Pt2Fe5 in I4/mmm, No. 139 by r2SCAN meta-GGA => compression modulus 191 GPa
PtNiTe2 in R3m, No. 160 by r2SCAN+rVV10 => total magnetic moment per atom 0.00 μ_B/atom